Simulation summary

Task: estimate the PET-OMat-S (machine-learned potential) result for tetragonal Cu2GaInS4 in I-42m.
Answer: bulk modulus 70 GPa

Q: What does PBEsol give for triclinic GePt10Sn in P-1?
A: The bulk modulus is 244 GPa.

Q: What does PET-OMat-S+D3(BJ) (machine-learned potential) give for MgB2Se2S2 in Cm?
A: The bulk modulus is 38 GPa.

Task: estimate the PET-OMAD-S (machine-learned potential) result for orthorhombic AlNaSTe in I212121.
Answer: bulk modulus 26 GPa

Q: What does PBEsol give for orthorhombic NbNi2Zr2 in Immm?
A: The bulk modulus is 154 GPa.

Task: estimate the EAM (force field) result for orthorhombic AuPd4 in Immm.
Answer: bulk modulus 184 GPa

Q: What does PET-OMat-S (machine-learned potential) give for hexagonal BiCuIn in P63mc?
A: The bulk modulus is 51 GPa.

Task: estimate the PBEsol result for cubic AgSnZr in F-43m.
Answer: bulk modulus 106 GPa

Task: estimate the PBEsol result for trigonal BiBr6CsZn in P312.
Answer: bulk modulus 14 GPa

Q: What does HSE06 give for rhombohedral InNSn2 in R-3m?
A: The bulk modulus is 56 GPa.

Q: What does SevenNet-0+D3(BJ) (machine-learned potential) give for rhombohedral LiO6ScSn2 in R3?
A: The bulk modulus is 135 GPa.

Q: What does PBEsol give for monoclinic BiO4Sc in P2/c?
A: The bulk modulus is 142 GPa.

Task: estimate the PBEsol result for NaRbBi2S4 in C2.
Answer: bulk modulus 20 GPa

Q: What does PBEsol give for tetragonal AgBeCuSnTe4 in I-4?
A: The bulk modulus is 52 GPa.

Task: estimate the PBEsol result for monoclinic BaO3S in P21/m.
Answer: bulk modulus 55 GPa

Task: estimate the PBEsol result for tetragonal Al4AsNPSb in I-4.
Answer: bulk modulus 91 GPa

Q: What does HSE06 give for NbAu3 in P4/mmm?
A: The bulk modulus is 165 GPa.

Task: estimate the PBEsol result for chalcopyrite AgSe2Tl.
Answer: bulk modulus 50 GPa

Task: estimate the PBEsol result for hexagonal Mg3PdSi2Y3 in P-62m.
Answer: bulk modulus 78 GPa

Task: estimate the CAM-B3LYP+SOC result for monoclinic GeOP2Ti in Cc.
Answer: bulk modulus 23 GPa

Task: estimate the PBEsol result for tetragonal CaCu2Zn2 in I4/mmm.
Answer: bulk modulus 75 GPa

Q: What does PET-OMat-S (machine-learned potential) give for monoclinic SeTe3Zr4 in C2?
A: The bulk modulus is 103 GPa.

Q: What does SOGGA give for cubic CuLaYZn in F-43m?
A: The bulk modulus is 62 GPa.

Task: estimate the AM05 result for Cu2ZnBr4 in P-42m.
Answer: bulk modulus 25 GPa

Q: What does EAM (force field) give for Pt3Ag5 in R-3m?
A: The bulk modulus is 172 GPa.

Task: estimate the PBEsol result for triclinic CdHg5S2Se4 in P1.
Answer: bulk modulus 54 GPa

Q: What does PET-OMAD-S (machine-learned potential) give for tetragonal ClCsLi2Se in I4mm?
A: The bulk modulus is 18 GPa.

Q: What does PBEsol give for rhombohedral Ga5InSb6 in R3?
A: The bulk modulus is 49 GPa.

Q: What does r2SCAN give for orthorhombic CGeSi4 in Imm2?
A: The bulk modulus is 113 GPa.

Task: estimate the SevenNet-0 (machine-learned potential) result for tetragonal C3Hf2Mo2 in I4/mmm.
Answer: bulk modulus 226 GPa

Q: What does PET-OMat-S+D3(BJ) (machine-learned potential) give for monoclinic InSb2ScSe6 in Pm?
A: The bulk modulus is 36 GPa.

Task: estimate the MACE-MPA-0 (machine-learned potential) result for AlSbO4 in I-4.
Answer: bulk modulus 17 GPa